strontium magnesium tetrafluoride in P21/c, #14 by r²SCAN => electron mass in a direction 13° away from the perpendicular to the b–c plane 0.52 m_e, electron effective mass m_e* along the b direction 0.56 m_e, electron mass 13° off the c-axis 0.58 m_e
Ca2ErO6U in R3, #146 by r²SCAN+U => electron mass m* in the basal (ab) plane 7.0 m_e, effective mass of electrons along the crystallographic c axis 5.8 m_e
Ba2EuBiO6 in P-1 by r²SCAN => electron effective mass at 6° from [011] 3.2 m_e, electron effective mass at 6° from [01−1] 4.2 m_e, electron mass in a direction 3° away from the perpendicular to the b–c plane 15 m_e
C7H6O4 in P-1, #2 by r²SCAN+rVV10 => electron effective mass at 20° from [11−1] 1.5 m_e, electron effective mass at 14° from [1−10] 3.5 m_e, electron mass 17° off the c-axis 6.8 m_e
Cl6Cu2MnPb in R-3, #148 by r²SCAN+U => electron mass m* in the basal (ab) plane 0.55 m_e, effective mass of electrons along the crystallographic c axis 2.2 m_e
Sr2MnAlS5 in P1 by r²SCAN => effective mass of electrons at an angle of 6° to the crystallographic b axis 1.0 m_e, electron mass 9° off the c-axis 7.0 m_e
Al2Ge2O7 in C2/m, #12 by r²SCAN => electron mass 2° off the c-axis 0.33 m_e, electron mass in a direction 2° away from the perpendicular to the b–c plane 0.39 m_e, electron effective mass m_e* along the b direction 0.40 m_e
Cr4Ga2O9 in P-3c1, #165 by r²SCAN+U => electron mass m* in the basal (ab) plane 2.5 m_e, effective mass of electrons along the crystallographic c axis 48 m_e